Computed values

r2SCAN+U gives MnHf₄(PO₄)₆ [#148] an isochoric specific heat capacity (298 K) of 0.428 J g⁻¹ K⁻¹.